First-principles data

1. ZrSnS2Te2 (Pm), sheet, 2 layers: HSE06+D3(BJ) average DOS within approximately ±0.2 eV of the Fermi level 0.206 states/eV per atom
2. Au3Cu (Pm-3m), Au-site Ag (AgAu), 1 out of 24: PET-MAD-S 1.6 (machine-learned potential) energy of substitution 0.03 eV
3. InBiS2, (100)-oriented slab, thickness ≈ 12 Å, indices referred to the ordered cell, Se substituted for the outermost S: HISS+SOC (remark: doubtful) vacuum work function 4.85 eV
4. Hf2CrRh(110) surface (P4/mmm), 4.5 Å slab: r2SCAN meta-GGA surface energy γ 1.84 J/m2
5. ZrP2S6 (P42/m), P-site Sn (SnP), 1 out of 8: BLYP (remark: doubtful: it includes the strain energy of another functional's geometry) energy of substitution 1.40 eV
6. AgAlTe2 (I-42d), Ga substituting for Ag, 1 in 8: HSE06 hybrid DFT energy of substitution 1.25 eV
7. Ni7PdSe8 (P-3m1): SevenNet-l3i5 (machine-learned potential) ΔE_f -0.23 eV atom⁻¹
8. Ca2IrInN (P4/mmm), Ir-site Mn (MnIr), 1 out of 6: HSEsol maximum local spin moment 3.500 Bohr magnetons